Calculated properties

Compound; Method; Remark; Result
a single Zn adatom on monolayer MoSe2; DFT-PBEsol; the same calculation in r2SCAN+rVV10 missed its lab check on barriers; hopping diffusion barrier in the easiest direction 0.047 eV
W adatom on bare NiAl(110); RPBE; the same calculation in r2SCAN+rVV10 missed its lab check on barriers; hopping diffusion barrier in the easiest direction 0.913 eV
one Au adatom on monolayer MoS2 stretched biaxially by 1.5%; HSE06//r²SCAN+rVV10; the same calculation in r2SCAN+rVV10 missed its lab check on barriers; hopping diffusion barrier in the easiest direction 0.072 eV
Zr monomer on Ti(0001); RPBE; the same calculation in r2SCAN+rVV10 missed its lab check on barriers; hopping diffusion barrier in the easiest direction 0.085 eV
Fe monomer on Cu(110); DFT-PBEsol; "the same calculation in r2SCAN+rVV10 missed its lab check on barriers; the adatom is metastable, as it's lower once it enters or rearranges the surface"; "hopping diffusion barrier in the easiest direction 0.339 eV; hopping diffusion barrier in the second easiest direction 1.663 eV; barrier for exchange with a surface atom 0.353 eV"
single Mo adatom on Al(111) with 0.25 ML Cu substituted into the top layer; r²SCAN+rVV10; "not checked against measurements; the adatom is metastable, as it's lower once it enters or rearranges the surface; it may sink or react before it hops; the adatom is partly embedded, or the surface buckles under it; functionals disagree on its spin; the added element's arrangement is assumed"; "hopping diffusion barrier in the easiest direction 1.122 eV; barrier for exchange with a surface atom 0.000 eV"
lone F adatom on an octahedrally coordinated (1T) ZrS2 monolayer; rev-vdW-DF2; the same calculation in r2SCAN+rVV10 missed its lab check on barriers; hopping diffusion barrier in the easiest direction 0.694 eV
N monomer on Rh(111); DFT-PBEsol; the same calculation in r2SCAN+rVV10 missed its lab check on barriers; hopping diffusion barrier in the easiest direction 0.764 eV
Sb/Ru(0001) (single adatom, 1 ML H in fcc hollows); RPBE; the same calculation in r2SCAN+rVV10 missed its lab check on barriers; hopping diffusion barrier in the easiest direction 1.032 eV
Au monomer on Ta(100); RPBE; the same calculation in r2SCAN+rVV10 missed its lab check on barriers; hopping diffusion barrier in the easiest direction 0.405 eV
Pb monomer on W(110); r²SCAN+rVV10; this method missed its lab check on barriers; hopping diffusion barrier in the easiest direction 0.329 eV
F monomer on Pt(111); r²SCAN+rVV10; "this method missed its lab check on barriers; the program warned about an electronic state"; hopping diffusion barrier in the easiest direction 0.170 eV
Zr adatom on bare MgO(100); rev-vdW-DF2; "the same calculation in r2SCAN+rVV10 missed its lab check on barriers; functionals disagree on its spin"; hopping diffusion barrier in the easiest direction 0.657 eV
one Al adatom on monolayer WS2 stretched biaxially by 1.5%; DFT-PBEsol; the same calculation in r2SCAN+rVV10 missed its lab check on barriers; hopping diffusion barrier in the easiest direction 0.202 eV
In monomer on Fe(100); r²SCAN+rVV10; this method missed its lab check on barriers; "hopping diffusion barrier in the easiest direction 0.527 eV; barrier for exchange with a surface atom 0.948 eV"
Ag monomer on Ir(100); r²SCAN+rVV10; this method missed its lab check on barriers; hopping diffusion barrier in the easiest direction 0.499 eV
Nb monomer on Pd(100); RPBE; "the same calculation in r2SCAN+rVV10 missed its lab check on barriers; the adatom is metastable, as it's lower once it enters or rearranges the surface; the program warned about an electronic state; the slab's magnetism may be an artefact"; "hopping diffusion barrier in the easiest direction 1.764 eV; barrier for exchange with a surface atom 0.162 eV"
a single C adatom on bare NiSi(010), in the setting Pnma, whose b is the shortest axis; r²SCAN+rVV10; "this method missed its lab check on barriers; a lower route may have been missed; probably depends on the cell's size; the thin slab distorts; the surface is metastable, as it has a lower form"; hopping diffusion barrier in the easiest direction 1.327 eV
Au adatom on bare GaAs(110); rev-vdW-DF2; the same calculation in r2SCAN+rVV10 missed its lab check on barriers; "hopping diffusion barrier in the easiest direction 0.076 eV; hopping diffusion barrier in the second easiest direction 0.924 eV"
single Zn adatom on Si(100)-(2×1), with one OH and one H on each dimer, and every OH on the same side of the row; r²SCAN+rVV10; "this method missed its lab check on barriers; the adatom is only metastable, as it can react with the surface"; hopping diffusion barrier in the easiest direction 0.221 eV
single Sb atom adsorbed on the bare (001) surface of W2N in the tetragonal β-Mo2N structure; r²SCAN+rVV10; "this method missed its lab check on barriers; the slab's magnetism may be an artefact; the surface is metastable, as it has a lower form"; hopping diffusion barrier in the easiest direction 1.834 eV
one W atom adsorbed on the Ag(111) slab with an applied equibiaxial tensile strain of 1.5%; RPBE; not checked against measurements; hopping diffusion barrier in the easiest direction 0.023 eV
isolated Ag adatom on clean m-ZrO2(-111); rev-vdW-DF2; "the same calculation in r2SCAN+rVV10 missed its lab check on barriers; the search for paths was incomplete"; hopping diffusion barrier in the easiest direction 0.240 eV
V adatom on bare RuAl(110); rev-vdW-DF2; "the same calculation in r2SCAN+rVV10 missed its lab check on barriers; a lower route may have been missed; functionals disagree on its spin"; "hopping diffusion barrier in the easiest direction 1.272 eV; hopping diffusion barrier in the second easiest direction 1.322 eV"